First-principles data

- GaMoNbTi [P4mm, no. 99], Ge_Ga, 1 out of 8: OFR2 (remark: doubtful: it includes the strain energy of another functional's geometry) energy of substitution -0.09 eV
- monoclinic fergusonite lutetium niobate, La_Lu, 1 out of 4: WC (remark: doubtful: it includes the strain energy of another functional's geometry) energy of substitution 0.38 eV
- I₅Na₄Tl [Immm, no. 71], Cd_Na (site 1 of 2), 1 out of 12: r2SCAN meta-GGA M_tot per cell 1 Bohr magnetons, highest spin magnetic moment among all atomic sites 0.476 Bohr magnetons
- silver sulphite [P2₁/c, no. 14], (001) surface plane, d_slab = 14.1 Å: HSE12 electron affinity (EA) 2.81 eV
- MoNbZr [Imma, no. 74], W_Mo, 12.5% W substitution: optB88-vdW electronic density of states near the Fermi level (within about 0.4 eV) 1.053 states/eV per atom
- Ga₂PdRu [Fm-3m, no. 225], (110) surface plane, d_slab = 10.7 Å: DFT (PBEsol) (remark: doubtful) electronic density of states near the Fermi level (within about 0.2 eV) 0.432 states/eV per atom
- H2MnOCl2 [Pnma]: PBEsol+SOC net spin moment 0.83 μ_B/atom
- NbRhSb [F-43m, no. 216], (110) surface plane, d_slab = 10.9 Å: DFT-LDA (remark: doubtful: it includes the strain energy of another functional's geometry) surface energy σ 1.40 J/m2
- CaGe₂Pt₄ [P4₂/mnm, no. 136], (001) surface plane, d_slab = 7.9 Å: r2SCAN meta-GGA electronic density of states near the Fermi level (within about 0.2 eV) 0.418 states/eV per atom
- CuLa₂LiO₂S₂ [P-4m2, no. 115], Mg_Cu, 1 out of 4: DFT (PBEsol) energy of substitution 0.40 eV
- MgTi₅ [P-6m2, no. 187], (11-20) surface plane, d_slab = 5.8 Å: DFT (PBEsol) electronic density of states near the Fermi level (within about 0.2 eV) 1.455 states/eV per atom
- Co₄Fe [P-6m2, no. 187]: EAM (force field) Hill-averaged shear modulus GH 56.59 GPa, Hill-averaged Young's modulus 153.2 GPa, C11 241.1 GPa, C12 160.1 GPa, C13 108.7 GPa, C33 340.1 GPa
- Al₂Ga₄N₅P [R3, no. 146], O_N (site 3 of 3), 1 out of 10: MS-B86bl (remark: doubtful: it includes the strain energy of another functional's geometry) energy of substitution -0.87 eV
- MoS₄Ta [R3m, no. 160], Va_S⁰ (site 2 of 4), 24-atom supercell, elemental reference states: r²SCAN+D3(BJ)-ATM+SOC formation enthalpy 3.00 eV
- MAX-phase InNZr₂, S_N, 1 out of 8: r²SCAN+D3(BJ) energy of substitution 1.34 eV
- NiRh₃ [Pm-3m, no. 221], Zn_Ni, 1 out of 8: GAM (remark: doubtful) M_tot per cell 19.26 Bohr magnetons
- nickel(II) sulfate [Cmcm, no. 63], Oᵢ⁰, 48-atom supercell, elemental reference states: DFT (PBEsol) (remark: not the ground state) formation enthalpy 2.11 eV
- MgYPd5P2 [P4/mmm], neutral Mg vacancy, 36-atom cell: DFT (PBEsol) electronic density of states near the Fermi level (within about 0.4 eV) 0.270 states/eV per atom
- Al₄NiPt [P4/mmm, no. 123]: OFR2 electronic density of states near the Fermi level (within about 0.4 eV) 0.421 states/eV per atom
- Al₂AsIn₂PSb₂ [Cmm2, no. 35]: DFT (PBEsol) Hill-averaged shear modulus GH 28.43 GPa, Hill-averaged Young's modulus 73.17 GPa, highest zone-center phonon frequency of the computed cell 354.8 cm⁻¹, enthalpy of mixing ΔH_mix from the Cmm2 end members In₂Al₂PAs₃ and In₂Al₂PSb₃ 16.07 meV/atom, isotropic Poisson ratio (VRH) 0.287, Vickers hardness (empirical model) 4.293 GPa
- Al₂CoTi [R-3m, no. 166], (11-20) surface plane, d_slab = 4.1 Å: r2SCAN meta-GGA electronic density of states near the Fermi level (within about 0.2 eV) 0.758 states/eV per atom, DOS spin polarization near EF -13.58 %, highest spin magnetic moment among all atomic sites 1.723 Bohr magnetons
- Pd₂Te₃ [P-3m1, no. 164], (10-10) surface plane, d_slab = 10.6 Å: HSE06 hybrid DFT (remark: doubtful: it includes the strain energy of another functional's geometry) surface energy σ 0.25 J/m2
- Ni₃O₈Pt [P-3m1, no. 164]: r²SCAN+rVV10 average volume per atom 10.1 Å³/atom
- ScZn₅Zr₂ [I4/mmm, no. 139], (100) surface plane, d_slab = 4.4 Å: HISS calculated Eg 0.00 eV